Simulation summary

Y10In3Te3 in P-62m / DFT (r2SCAN) / mean Bader effective charge QB of Y 1.26 e / mean Bader effective charge QB of In -2.36 e / mean Bader effective charge QB of Te -1.83 e
Zr2NiIr in P21/m, no. 11 / DFT (r2SCAN) / computed energy gap 0.00 eV
Fe(BF4)3 in P63/m, no. 176 / hybrid DFT (HSE06) / computed minimum direct band gap 4.32 eV
La2CrPdAs2O2 in P-4m2, no. 115 / r2SCAN with spin–orbit coupling / magnetic anisotropy constant K 0.62 MJ/m³ / magnetic anisotropy ΔE 0.58 meV per magnetic atom
Ca2Ag3AlGe4 in P-4m2, no. 115 / DFT (r2SCAN) / CIE L* 72 / CIELAB a* 5 / b* value -4 / CIE 1976 a,b chroma 7
Ba2Ni2ClF7 in P21/m, no. 11 / r2SCAN+U / K0 68 GPa
Sr4GeP in P4/mmm, no. 123 / DFT (r2SCAN) / mean Bader effective charge QB of Sr 1.28 e / mean Bader effective charge QB of Ge -2.77 e / mean Bader effective charge QB of P -2.33 e
Ba6PI3Br2 in C2/m / r2SCAN+rVV10 / 4p-projected electron count per Br site in the occupied bands 5.7 / normalized first moment of the occupied Br 4p projected density of states about EF -6.43 eV